Computed values

| Formula | Symmetry | System | Functional | Volume [Å³/atom] |
|---|---|---|---|---|
| Hf2WMo3N6 | P3m1 | under biaxial strain of -2.25% in the (0001) plane | PBEsol | 10.0 |